Calculated properties

crystal	space group	case	functional	remark	result
zinc-blende InP	F-43m	+0.8% uniaxial strain along [110]	r²SCAN+D3(BJ)-ATM	-	energy relative to the unstrained structure 0.469 meV per atom; axial stress under uniaxial loading (tensile positive) 0.734 GPa
KZn2BO3Cl2	R32, #155	+1.5% biaxial strain parallel to (0001)	LDA	-	energy relative to the unstrained structure 3.199 meV per atom; average in-plane stress (tensile positive) 1.749 GPa
Pd4Ni	I4/mmm	+2% uniaxial strain along [110]	MACE-MPA-0 (machine-learned potential)	-	energy relative to the unstrained structure 1.694 meV per atom; axial stress under uniaxial loading (tensile positive) 1.904 GPa
SrPb<sub>3</sub>S<sub>4</sub>	R-3m, #166	-1% uniaxial strain along [1-100]	r2SCAN	-	energy relative to the unstrained structure 0.553 meV per atom; axial stress under uniaxial loading (tensile positive) -0.651 GPa
Ag<sub>10</sub>InSn	C2/m, #12	+3% biaxial strain in the (001) plane	r2SCAN	doubtful	energy relative to the unstrained structure 3.333 meV per atom
M'-type YTaO<sub>4</sub>	-	+4.5% shear strain between [010] and [100]	PET-MAD-S 1.6 (machine-learned potential)	-	energy relative to the unstrained structure 5.662 meV per atom; τ<sub>shear</sub> 3.246 GPa
ZrTiSe4	P2/m	+3% biaxial strain in the (100) plane, other dimensions held	r²SCAN+D3(BJ)	-	energy relative to the unstrained structure 18.25 meV per atom; average in-plane stress (tensile positive) 3.907 GPa
rock-salt VC	Fm-3m	+1.12% shear strain between [110] and [001]	PET-OMat-S (machine-learned potential)	-	energy relative to the unstrained structure 0.673 meV per atom; τ<sub>shear</sub> 2.182 GPa
lonsdaleite Si	-	-1% biaxial strain in the (11-20) plane	LDA	-	energy relative to the unstrained structure 2.805 meV per atom; average in-plane stress (tensile positive) -2.231 GPa
BaCaF<sub>2</sub>	R-3m, #166	+1.6% uniaxial strain along [11-20], other dimensions held	CAM-B3LYP	-	energy relative to the unstrained structure 0.502 meV per atom; axial stress under uniaxial loading (tensile positive) 1.059 GPa
antifluorite K<sub>2</sub>Te	-	+3% uniaxial strain along [001]	r²SCAN-L	-	energy relative to the unstrained structure 2.553 meV per atom; axial stress under uniaxial loading (tensile positive) 0.593 GPa
rutile-type ZrO<sub>2</sub>	P4<sub>2</sub>/mnm, #136	+3% biaxial strain in the (001) plane	MS-PBEl	-	energy relative to the unstrained structure 21.80 meV per atom; average in-plane stress (tensile positive) 8.783 GPa